pristine W(110), H2O adsorbed on a full inhibitor layer of hexafluoroacetylacetone (enol) (bound by Hhfac → C5HO2F6* + ½ H2; 2.0 per nm²), in-plane cell area 1.48 nm² / RPBE//r2SCAN+rVV10 (remark: r2SCAN+rVV10 missed its lab check on layers' densities and losses) / molecular adsorption energy (negative if bound) -0.42 eV